{"compound": "MnFeCo2Ni6", "space_group": "P21/m", "method": "hybrid DFT (HSE06)", "remark": "doubtful: it includes the strain energy of another functional's geometry", "mixing enthalpy with respect to P21/m MnFe3Ni6 and P21/m MnCo3Ni6 [meV per atom]": -16.46}
{"compound": "SnNi", "space_group": "P6_3/mmc", "system": "(11-20) surface plane, 13.7 Å film", "method": "hybrid DFT (HSE06)", "work function φ [eV]": 4.52}
{"compound": "CuGd", "space_group": "Pm-3m", "system": "(110) surface plane, 12.2 Å film", "method": "DFT (r2SCAN)", "work function φ [eV]": 3.15}
{"compound": "KRb3AuBr2Cl", "space_group": "Pm", "method": "DFT (r2SCAN)", "enthalpy of formation [eV per atom]": -1.65}
{"compound": "Os2U", "space_group": "P6_3/mmc", "system": "(10-10) surface plane, 14.0 Å film", "method": "r2SCAN+rVV10", "work function φ [eV]": 4.06}
{"compound": "In2Ga3P4As", "space_group": "Cm", "system": "(010) surface, 8.0 Å film", "method": "hybrid DFT (HSE06)", "γ_surf [J m⁻²]": 0.68}
{"compound": "Ni6W7", "space_group": "R-3m", "system": "(10-11) surface plane, 8.1 Å film", "method": "PET-OMat-S (machine-learned potential)", "γ_surf [J m⁻²]": 2.99}
{"compound": "In2Ti3", "system": "(10-11)-oriented film, about 8 Å thick ({411} on the underlying cubic axes)", "method": "MGGAC", "magnetic moment [μ_B/atom]": 0.65}
{"compound": "Y4ZnSe3", "space_group": "Pm-3m", "system": "Ni substituting for Zn, 1 in 4", "method": "hybrid DFT (HSE06)", "remark": "doubtful: it includes the strain energy of another functional's geometry", "substitution energy E_sub [eV]": 0.65}
{"compound": "CoCdC2O6", "space_group": "R-3", "method": "HISS", "calculated largest spacing between adjacent energy levels near the Fermi level [eV]": 5.836, "calculated occupied-unoccupied gap [eV]": 5.836, "highest spin magnetic moment among all atomic sites [μB]": 2.748}
{"compound": "PtCa2Sr", "space_group": "Pnma", "system": "neutral oxygen at an interstitial site, 32-atom cell", "method": "hybrid DFT (HSE06)", "calculated occupied-unoccupied gap [eV]": 0.000}
{"compound": "PtRh2V", "space_group": "Ama2", "system": "neutral vacant rhodium site (next to 4 Pt, 4 Rh and 4 V), 32-atom cell, from the pure elements", "method": "DFT (r2SCAN)", "energy of formation [eV]": 1.98}
{"compound": "AgRuZrSc", "space_group": "P4mm", "system": "(110) surface plane, 6.7 Å film", "method": "DFT (r2SCAN)", "mean density of states in a window of roughly ±0.2 eV centred on EF [states/eV per atom]": 0.687}
{"compound": "ZnFeY2C", "space_group": "P4/mmm", "system": "cobalt-for-iron substitution, 1 in 6", "method": "GAM", "remark": "doubtful: it includes the strain energy of another functional's geometry", "substitution energy E_sub [eV]": -0.54}
{"compound": "Mo2ZrO8", "space_group": "C2/m", "method": "DFT-PBEsol", "remark": "doubtful", "unit cell dimension c [Å]": 6.218}
{"compound": "Zr3N4", "space_group": "R-3m", "system": "(11-20) surface, 5.1 Å film", "method": "DFT-PBEsol", "γ_surf [J m⁻²]": 2.36}
{"compound": "SrCaAg", "space_group": "C2/m", "system": "(110) surface, 8.1 Å film", "method": "DFT-PBEsol", "γ_surf [J m⁻²]": 0.64}
{"compound": "Ni2Pt4CoFe", "space_group": "I4/mmm", "system": "(100) surface plane, 9.5 Å film", "method": "hybrid DFT (HSE06)", "remark": "doubtful: it includes the strain energy of another functional's geometry", "γ_surf [J m⁻²]": 1.91}
{"compound": "FeSi-type RuSi", "method": "DFT-PBEsol", "remark": "doubtful: the gap is so narrow that the bands may be inverted", "harmonic mean of the directional hole effective masses [mₑ]": 1.379}
{"compound": "Pt2Ag", "space_group": "P-3m1", "system": "(11-20) surface, 12.4 Å film", "method": "r2SCAN+SOC", "remark": "doubtful: it includes the strain energy of another functional's geometry", "γ_surf [J m⁻²]": 1.79}
{"compound": "Al5PAsSb3", "space_group": "R3m", "system": "(11-20) surface plane, 6.3 Å film", "method": "hybrid DFT (HSE06)", "calculated Eg^dir [eV]": 0.683}
{"compound": "Co3Ti2Si", "space_group": "P6_3/mmc", "system": "(10-10) surface plane, 4.1 Å film", "method": "DFT-PBEsol", "γ_surf [J m⁻²]": 2.92}
{"compound": "ordered NiSe1.5S0.5", "space_group": "C2/m", "method": "MACE-MPA-0 (machine-learned potential)", "remark": "doubtful: it includes the strain energy of another functional's geometry", "enthalpy of formation [eV per atom]": -0.24}
{"compound": "RuMgLi2O4", "space_group": "P2/m", "system": "neutral magnesium-on-lithium antisite (site 1 of 2), 32-atom cell, from the pure elements", "method": "hybrid DFT (HSE06)", "remark": "doubtful: it includes the strain energy of another functional's geometry", "energy of formation [eV]": -0.89}